First-principles data

r²SCAN run on In2O3 (Ia-3) with Nb on 1.56% of the In sites (4.8×10²⁰ cm⁻³), periodic array of neutral dopants, site beside 6 O, at the undoped r2SCAN lattice, site symmetry 2, no spin-orbit coupling (remark: not checked against measurements) finished: shift of the valence band maximum on doping, referenced to the host atomic cores = -0.035 eV, spectral weight retained by the valence band edge = 92 %, Nb contribution to the valence band maximum = 0.0 %, dopant-induced CB edge shift (host-core reference) = -0.004 eV, unfolded spectral weight of the conduction band minimum = 99 %, CBM weight on Nb = 0.3 %
r²SCAN on r²SCAN+rVV10 geometries run on HfS₂ (P-3m1) with 5.56% Cl substitution for S (1.7×10²¹ cm⁻³), layered crystal in bulk form, neutral dopant superlattice, r2SCAN+rVV10 cell parameters of the undoped host, SOC excluded (remark: not checked against measurements) finished: shift of the valence band maximum on doping, referenced to the host atomic cores = -0.144 eV, spectral weight retained by the valence band edge = 90 %, Cl contribution to the valence band maximum = 1.4 %, dopant-induced CB edge shift (host-core reference) = -0.020 eV, unfolded spectral weight of the conduction band minimum = 97 %, CBM weight on Cl = 0.4 %
HSE06 on r²SCAN geometries run on crystalline BAs (F-43m) containing 6.25 C_B impurities per hundred B sites (2.3×10²¹ cm⁻³), periodic charge-neutral doping, pristine r2SCAN lattice constants, SOC not included (remark: not checked against measurements) finished: shift of the valence band maximum on doping, referenced to the host atomic cores = -0.129 eV, spectral weight retained by the valence band edge = 98 %, C contribution to the valence band maximum = 2.9 %, dopant-induced CB edge shift (host-core reference) = -0.262 eV, unfolded spectral weight of the conduction band minimum = 86 %, CBM weight on C = 9.5 %
r²SCAN run on crystalline AlP (F-43m) containing 6.25 Ge_Al impurities per hundred Al sites (1.5×10²¹ cm⁻³), periodic charge-neutral doping, pristine r2SCAN lattice constants, SOC not included (remark: not checked against measurements; its carriers are neither clearly free nor bound) finished: shift of the valence band maximum on doping, referenced to the host atomic cores = -0.048 eV, spectral weight retained by the valence band edge = 99 %, Ge contribution to the valence band maximum = 1.0 %, dopant-induced CB edge shift (host-core reference) = -0.057 eV, unfolded spectral weight of the conduction band minimum = 99 %, CBM weight on Ge = 6.5 %
HSE06 on r²SCAN geometries run on diamond (Fd-3m) with Sb on 3.12% of the C sites (5.5×10²¹ cm⁻³), periodic array of neutral dopants, at the undoped r2SCAN lattice, no spin-orbit coupling (remark: not checked against measurements) finished: shift of the valence band maximum on doping, referenced to the host atomic cores = 0.270 eV, spectral weight retained by the valence band edge = 81 %, Sb contribution to the valence band maximum = 14 %, dopant-induced CB edge shift (host-core reference) = -0.401 eV, unfolded spectral weight of the conduction band minimum = 91 %, CBM weight on Sb = 21 %
TASK on r²SCAN geometries run on crystalline AlP (F-43m) containing 6.25 Se_P impurities per hundred P sites (1.5×10²¹ cm⁻³), periodic charge-neutral doping, pristine r2SCAN lattice constants, SOC not included (remark: not checked against measurements) finished: shift of the valence band maximum on doping, referenced to the host atomic cores = -0.119 eV, spectral weight retained by the valence band edge = 97 %, Se contribution to the valence band maximum = 2.6 %, dopant-induced CB edge shift (host-core reference) = -0.128 eV, unfolded spectral weight of the conduction band minimum = 100 %, CBM weight on Se = 3.2 %
r²SCAN run on GaSb (space group F-43m) doped with 5.5×10²⁰ cm⁻³ Sn occupying 3.12% of the Ga sublattice, ordered doping with neutral centers, lattice parameters constrained to undoped r2SCAN+rVV10 values, excluding spin-orbit coupling (remark: not checked against measurements) finished: shift of the valence band maximum on doping, referenced to the host atomic cores = -0.040 eV, spectral weight retained by the valence band edge = 99 %, Sn contribution to the valence band maximum = 0.8 %, dopant-induced CB edge shift (host-core reference) = -0.046 eV, unfolded spectral weight of the conduction band minimum = 99 %, CBM weight on Sn = 5.0 %
r²SCAN on r²SCAN+rVV10 geometries run on W-site-doped 2H-WSe₂ (P63/mmc) with an atomic ratio Tc/(W + Tc) of 4.17% (6.7×10²⁰ cm⁻³), bulk vdW solid, neutral dopant array, undoped-host lattice parameters from r2SCAN+rVV10, site point group mm2, SOC off (remark: not checked against measurements; another form is close in energy, and other methods may prefer it) finished: shift of the valence band maximum on doping, referenced to the host atomic cores = -0.041 eV, spectral weight retained by the valence band edge = 94 %, Tc contribution to the valence band maximum = 5.1 %, valence band edge spin splitting (minority minus majority) = 0.046 eV, dopant-induced CB edge shift (host-core reference) = -0.021 eV, unfolded spectral weight of the conduction band minimum = 83 %
r²SCAN run on AlSb (space group F-43m) doped with 5.4×10²⁰ cm⁻³ C occupying 3.12% of the Al sublattice, ordered doping with neutral centers, lattice parameters constrained to undoped r2SCAN+rVV10 values, excluding spin-orbit coupling (remark: not checked against measurements) finished: shift of the valence band maximum on doping, referenced to the host atomic cores = 0.010 eV, spectral weight retained by the valence band edge = 97 %, C contribution to the valence band maximum = 0.6 %, dopant-induced CB edge shift (host-core reference) = -0.013 eV, unfolded spectral weight of the conduction band minimum = 79 %, CBM weight on C = 4.6 %
r²SCAN run on Si₃Ge (space group P-4m2) in which Te replaces 0.521% of the Si atoms (1.9×10²⁰ cm⁻³), chemically ordered alloy, neutral supercell dopants, site coordinated by 2 Si + 2 Ge, host r2SCAN lattice constants, mm2 site symmetry, SOC neglected (remark: not checked against measurements; another form is close in energy, and other methods may prefer it) finished: shift of the valence band maximum on doping, referenced to the host atomic cores = -0.017 eV, spectral weight retained by the valence band edge = 98 %, Te contribution to the valence band maximum = 0.4 %, valence band edge spin splitting (minority minus majority) = 0.000 eV, dopant-induced CB edge shift (host-core reference) = -0.037 eV, unfolded spectral weight of the conduction band minimum = 98 %
r²SCAN on r²SCAN+rVV10 geometries run on W-site-doped 2H-WSe₂ (P63/mmc) with an atomic ratio Re/(W + Re) of 3.12% (5.0×10²⁰ cm⁻³), bulk vdW solid, neutral dopant array, undoped-host lattice parameters from r2SCAN+rVV10, site point group mm2, SOC off (remark: not checked against measurements; another form is close in energy, and other methods may prefer it) finished: shift of the valence band maximum on doping, referenced to the host atomic cores = -0.023 eV, spectral weight retained by the valence band edge = 98 %, Re contribution to the valence band maximum = 2.5 %, valence band edge spin splitting (minority minus majority) = 0.025 eV
TASK on r²SCAN geometries run on BP (space group F-43m) doped with 6.7×10²⁰ cm⁻³ S occupying 1.56% of the P sublattice, periodic charge-neutral doping, pristine r2SCAN lattice constants, SOC not included (remark: not checked against measurements) finished: shift of the valence band maximum on doping, referenced to the host atomic cores = -0.042 eV, spectral weight retained by the valence band edge = 99 %, S contribution to the valence band maximum = 0.5 %, dopant-induced CB edge shift (host-core reference) = -0.062 eV, unfolded spectral weight of the conduction band minimum = 98 %, CBM weight on S = 2.6 %